When an O atom (bonded to 2 Ga and 1 Zn; 3.31 Å from the defect) at an O vacancy holding two H (charge +2; as one H on metal and a hydroxyl; the missing O was bonded to 1 Ga and 3 Zn; nearest metals Ga at 1.7 Å, Zn at 2.1 Å, Zn at 2.2 Å, Zn at 2.7 Å and Ga at 3.0 Å) in a-InGaZnO (In:Ga:Zn = 1:3:2) is calculated with HSE06 on r²SCAN geometries (remark: such values missed their lab check; a learned potential made the glass; includes a lasting rearrangement of the glass), the ¹⁷O NMR quadrupolar coupling parameter C_Q is 6.27 MHz.
We ran LAK on r²SCAN geometries on an O atom (bonded to 1 In, 1 Ga and 1 Zn; 2.78 Å from the defect) at an O vacancy holding one H (charge -1; as H on metal; the missing O was bonded to 3 In and 1 Ga; nearest metals Ga at 1.5 Å, Zn at 1.9 Å, Ga at 2.2 Å, Zn at 3.2 Å and Ga at 3.3 Å) in amorphous InGaZnO4 (remark: such values missed their lab check; a learned potential made the glass; metals trap two of the electrons, and in HSE06 such forms are almost never as stable as charge +1) and found that its ¹⁷O NMR quadrupolar coupling parameter C_Q is 4.94 MHz.
We ran LAK on r²SCAN geometries on an O atom (bonded to 1 In, 1 Ga and 1 Zn; 1.93 Å from the defect) at interstitial H (charge -1; as a hydroxyl; nearest metals Zn at 2.3 Å, In at 2.5 Å, Ga at 2.6 Å, In at 2.8 Å and In at 3.4 Å) in a-InGaZnO (In:Ga:Zn = 3:2:1) (remark: such values missed their lab check; a learned potential made the glass; it may ionize in a larger cell; metals trap two of the electrons, and in HSE06 such forms are almost never as stable as charge +1) and found that its ¹⁷O NMR quadrupolar coupling parameter C_Q is 4.31 MHz.
We ran LAK on r²SCAN geometries on an O atom (bonded to 1 In and 2 Ga; 3.42 Å from the defect) at an O vacancy (charge +2; the missing O was bonded to 2 In and 1 Ga; nearest metals In at 2.4 Å, In at 2.5 Å, Ga at 3.0 Å, In at 3.2 Å and Ga at 3.4 Å) in a-InGaO (In:Ga = 3:1) (remark: such values missed their lab check; a learned potential made the glass; the sign means little, as η is near 1) and found that its ¹⁷O NMR quadrupolar coupling parameter C_Q is 4.89 MHz.
When an O atom (bonded to 2 In and 1 Ga; 3.46 Å from the defect) at interstitial H (charge -1; as H on metal; nearest metals Ga at 1.6 Å, In at 1.8 Å, Ga at 3.3 Å, In at 3.3 Å and In at 3.5 Å) in a-InGaO (In:Ga = 1:1) is calculated with HSE06 on r²SCAN geometries (remark: such values missed their lab check; a learned potential made the glass; usually not the lowest form at this charge; includes a lasting rearrangement of the glass), the ¹⁷O NMR quadrupolar coupling parameter C_Q is 5.36 MHz.
When an O atom (bonded to 4 In; 3.70 Å from the defect) at interstitial H (charge +1; as a hydroxyl; nearest metals Zn at 2.4 Å, In at 2.5 Å, In at 2.6 Å, In at 2.7 Å and In at 2.7 Å) in a-InGaZnO (In:Ga:Zn = 4:1:1) is calculated with LAK on r²SCAN geometries (remark: such values missed their lab check; a learned potential made the glass), the ¹⁷O NMR quadrupolar coupling parameter C_Q is 1.83 MHz.
We ran HSE06 on r²SCAN geometries on an O atom (bonded to 4 Zn at 1.98 to 2.10 Å) in amorphous In-Zn oxide (In:Zn = 1:3) (defect-free, quenched sample 2) (remark: such values missed their lab check; a learned potential made the glass) and found that its ¹⁷O NMR quadrupolar coupling parameter C_Q is 5.36 MHz.
When an O atom (bonded to 3 In and 1 Zn; 3.95 Å from the defect) at an O vacancy holding two H (charge +2; as one H on metal and a hydroxyl; the missing O was bonded to 2 In and 2 Zn; nearest metals In at 2.2 Å, In at 2.6 Å, Zn at 2.7 Å, Zn at 3.0 Å and In at 3.8 Å) in amorphous In-Ga-Zn oxide (In:Ga:Zn = 2:1:2) is calculated with HSE06 on r²SCAN geometries (remark: such values missed their lab check; a learned potential made the glass; the structure isn't a minimum in HSE06), the ¹⁷O NMR quadrupolar coupling parameter C_Q is -1.55 MHz.
When an O atom (bonded to 3 Ga at 1.80 to 2.14 Å) (the higher in coupling of 2 such) in Ga₂O₃ in the amorphous phase (defect-free, melt-quenched sample 4) is calculated with HSE06 on r²SCAN geometries (remark: such values missed their lab check; a learned potential made the glass), the ¹⁷O NMR quadrupolar coupling parameter C_Q is 5.60 MHz.
When an O atom (bonded to 4 In at 2.07 to 2.25 Å) in amorphous In2O3 (defect-free, quenched sample 2) is calculated with HSE06 on r²SCAN geometries (remark: such values missed their lab check; a learned potential made the glass), the ¹⁷O NMR quadrupolar coupling parameter C_Q is 3.16 MHz.
We ran r²SCAN on an O atom (bonded to 1 In, 1 Ga and 2 Zn; 3.13 Å from the defect) at interstitial H (charge -1; as a hydroxyl; nearest metals Zn at 2.5 Å, Zn at 2.6 Å, Zn at 2.7 Å, Ga at 2.8 Å and Ga at 2.8 Å) in a-InGaZnO (In:Ga:Zn = 1:3:6) (remark: such values missed their lab check; a learned potential made the glass; metals trap two of the electrons, and in HSE06 such forms are almost never as stable as charge +1) and found that its ¹⁷O NMR quadrupolar coupling parameter C_Q is 3.23 MHz and its η (EFG) is 0.43.
When an O atom (bonded to 1 Ga and 2 Zn; to 1 In, 1 Ga and 2 Zn without the defect; 3.62 Å from the defect) at an O vacancy (charge +2; the missing O was bonded to 2 In and 1 Ga; nearest metals In at 2.2 Å, Ga at 2.7 Å, Zn at 2.7 Å, In at 2.7 Å and Zn at 3.0 Å) in a-InGaZnO (In:Ga:Zn = 2:1:1) is calculated with r²SCAN (remark: such values missed their lab check; a learned potential made the glass), the ¹⁷O NMR quadrupolar coupling parameter C_Q is -3.79 MHz and the η (EFG) is 0.28.
We ran LAK on r²SCAN geometries on an O atom (bonded to 3 Ga; 3.82 Å from the defect) at an O vacancy (charge +2; the missing O was bonded to 3 Ga; nearest metals Ga at 2.5 Å, Ga at 2.6 Å, Ga at 2.8 Å, Zn at 3.5 Å and Ga at 3.6 Å) in amorphous In-Ga-Zn oxide (In:Ga:Zn = 1:2:1) (remark: such values missed their lab check; a learned potential made the glass; includes a lasting rearrangement of the glass) and found that its ¹⁷O NMR quadrupolar coupling parameter C_Q is 5.40 MHz.
When an O atom (bonded to 2 In and 2 Zn at 1.95 to 2.19 Å) (the lower in coupling of 2 such) in amorphous In-Ga-Zn oxide (In:Ga:Zn = 5:1:3) (defect-free, quenched sample 2) is calculated with HSE06 on r²SCAN geometries (remark: such values missed their lab check; a learned potential made the glass), the ¹⁷O NMR quadrupolar coupling parameter C_Q is -1.76 MHz.
When an O atom (bonded to 2 In, 1 Ga and 1 Zn; 4.00 Å from the defect) at an O vacancy holding two H (charge +2; as one H on metal and a hydroxyl; the missing O was bonded to 3 In; nearest metals In at 2.1 Å, In at 2.5 Å, Zn at 2.8 Å, In at 2.9 Å and Zn at 3.4 Å) in a-InGaZnO (In:Ga:Zn = 4:2:3) is calculated with LAK on r²SCAN geometries (remark: such values missed their lab check; a learned potential made the glass), the ¹⁷O NMR quadrupolar coupling parameter C_Q is -2.61 MHz.